Computed values

- trigonal NiReO3 [P-31c, trigonal]: r2SCAN+U mass per unit volume 9.74 g/cm3, decomposition energy ΔE_d (compound minus competing phases) 138 meV per atom
- cubic Ba2ScWO6 [Fm-3m, cubic]: DFT (PBE) mass per unit volume 7.13 g/cm3, decomposition energy ΔE_d (compound minus competing phases) -16 meV per atom, energy of cohesion 6.39 eV/atom, Fermi-level density of states 0.27 per eV per atom
- SrGa2 [P6/mmm]: r2SCAN meta-GGA mass per unit volume 4.90 g/cm3, decomposition energy ΔE_d (compound minus competing phases) -55 meV per atom, energy of cohesion 3.09 eV/atom, Fermi-level density of states 0.38 per eV per atom
- hexagonal KPt2Au3 [P6/mmm, hexagonal]: r2SCAN meta-GGA mass per unit volume 13.73 g/cm3, decomposition energy ΔE_d (compound minus competing phases) 102 meV per atom, energy of cohesion 3.85 eV/atom, Fermi-level density of states 0.43 per eV per atom
- orthorhombic PbMgCdO4 [Cmc21, orthorhombic]: r2SCAN meta-GGA mass per unit volume 7.98 g/cm3, decomposition energy ΔE_d (compound minus competing phases) 60 meV per atom, energy of cohesion 4.02 eV/atom
- cubic PtAsP [P213, cubic]: r2SCAN meta-GGA mass per unit volume 9.90 g/cm3, decomposition energy ΔE_d (compound minus competing phases) 17 meV per atom, energy of cohesion 4.65 eV/atom
- cryolite-type Na3DyCl6: DFT (PBE) mass per unit volume 2.80 g/cm3, decomposition energy ΔE_d (compound minus competing phases) 0 meV per atom
- hexagonal V3MoN4 [P63/mmc, hexagonal]: DFT (PBE) mass per unit volume 7.06 g/cm3, decomposition energy ΔE_d (compound minus competing phases) 0 meV per atom, energy of cohesion 6.42 eV/atom, Fermi-level density of states 0.20 per eV per atom
- hexagonal Ti2CdB2 [P63/mmc, hexagonal]: r2SCAN meta-GGA mass per unit volume 5.95 g/cm3, decomposition energy ΔE_d (compound minus competing phases) 39 meV per atom, energy of cohesion 5.24 eV/atom, Fermi-level density of states 0.36 per eV per atom
- triclinic RbBiClF6 [P-1, triclinic]: r2SCAN meta-GGA mass per unit volume 4.43 g/cm3, decomposition energy ΔE_d (compound minus competing phases) 12 meV per atom, energy of cohesion 3.20 eV/atom
- trigonal Cs2Ba2V3F12 [P-3m1, trigonal]: r2SCAN+U mass per unit volume 5.09 g/cm3
- La2CBr2 [P-3m1]: r2SCAN+rVV10 mass per unit volume 5.29 g/cm3, decomposition energy ΔE_d (compound minus competing phases) 155 meV per atom, energy of cohesion 5.22 eV/atom
- RbTl2TaS4 [I-42m]: r2SCAN meta-GGA mass per unit volume 5.52 g/cm3, decomposition energy ΔE_d (compound minus competing phases) 9 meV per atom, energy of cohesion 4.12 eV/atom
- orthorhombic Ca2MgC6 [Cmce, orthorhombic]: r2SCAN meta-GGA mass per unit volume 2.21 g/cm3, energy of cohesion 5.71 eV/atom
- antiperovskite Co3InN: DFT (PBE) mass per unit volume 8.90 g/cm3, decomposition energy ΔE_d (compound minus competing phases) -18 meV per atom, energy of cohesion 4.55 eV/atom, Fermi-level density of states 0.51 per eV per atom
- triclinic Ga2SiBr6 [P-1, triclinic]: r2SCAN+D4 mass per unit volume 3.48 g/cm3
- tetragonal ZrMoPd6 [P4/mmm, tetragonal]: r2SCAN meta-GGA mass per unit volume 11.07 g/cm3, decomposition energy ΔE_d (compound minus competing phases) 62 meV per atom, energy of cohesion 4.91 eV/atom, Fermi-level density of states 0.47 per eV per atom
- tetragonal NiTa2N2 [I4/mmm, tetragonal]: r2SCAN meta-GGA mass per unit volume 13.69 g/cm3, decomposition energy ΔE_d (compound minus competing phases) 190 meV per atom, energy of cohesion 6.93 eV/atom, Fermi-level density of states 0.44 per eV per atom
- tetragonal Hf2GeSb3 [P-4m2, tetragonal]: r2SCAN meta-GGA mass per unit volume 9.87 g/cm3, decomposition energy ΔE_d (compound minus competing phases) 4 meV per atom, energy of cohesion 4.53 eV/atom, Fermi-level density of states 0.32 per eV per atom
- hexagonal K3CoO3Br [P63/m, hexagonal]: r2SCAN+U+rVV10 mass per unit volume 3.08 g/cm3, decomposition energy ΔE_d (compound minus competing phases) 38 meV per atom
- tetragonal PdPb2 [I4/mcm, tetragonal]: r2SCAN meta-GGA mass per unit volume 12.20 g/cm3, decomposition energy ΔE_d (compound minus competing phases) -4 meV per atom, energy of cohesion 3.46 eV/atom, Fermi-level density of states 0.50 per eV per atom
- tetragonal Tl2Cd2Te3 [I-4m2, tetragonal]: r2SCAN meta-GGA mass per unit volume 6.88 g/cm3, decomposition energy ΔE_d (compound minus competing phases) 39 meV per atom, energy of cohesion 2.31 eV/atom
- tetragonal BeCr2O7 [P42/m, tetragonal]: r2SCAN+U mass per unit volume 1.50 g/cm3, decomposition energy ΔE_d (compound minus competing phases) 55 meV per atom
- gamma′-Ni4N: r2SCAN meta-GGA mass per unit volume 8.16 g/cm3